compound  space group  theory  remark  me* [m_0]  experiment
RbCs2OCl  P4/mbm  r²SCAN  -  0.41  -
Sc2ZnO4  R3m  PBEsol  -  0.80  -
ZnSiGeO5  C2/c  r²SCAN+D3(BJ)  -  0.36  -
CdHgZn2S4  R3m  r²SCAN  -  0.14  -
RbBiSeTe  R3m  r²SCAN  -  0.18  -
Zn8SeTe7  P3m1  LDA  -  0.09  -
MgMoO4  I41/amd  HSE06  -  1.49  -
NaInPbO4  I-4  PBEsol  -  0.38  -
Ca2SnGeSe4  P2/m  PBEsol  -  0.20  -
Al3Ga2NPAs3  Cm  r²SCAN+D3(BJ)-ATM  -  0.15  -
Pb2Zn2Se3Te  Cm  LDA  doubtful  0.21  -
In3Ga2As5  Imm2  r²SCAN  doubtful: the gap is so narrow that the bands may be inverted  0.02  Ga0.4In0.6As (alloy, F-43m): electron mass 0.038 m_e (300 K, n-type, n = 1e18 to 1e19 cm-3, infrared reflectivity)
Ba2LaFeO6  Fm-3m  LAK  not the ground state; doubtful  0.40  -
HfHgSe2  P3m1  r²SCAN  -  0.44  -
K2Na2SnO4  C2/m  PBEsol  -  0.34  -
Sn2Ge2Se3Te  Pm  r²SCAN  -  0.41  -
In2Al4P3Sb3  P3m1  PBEsol  -  0.08  -
Cd2Zn4Se4STe  P1  LDA  -  0.08  -
ScAl4As5  I-4  PBEsol  -  0.58  -
Mg2CdZnO4  R3m  r²SCAN  -  0.30  -
YSc2InN4  Pmmm  LAK  -  0.36  -
Ti2Pt2PbSi  P-4m2  HSE06  doubtful  1.64  -
Pb5S4Se  R3m  LDA  -  0.57  -
P8SeS3  P1  r²SCAN+D3(BJ)  -  0.32  -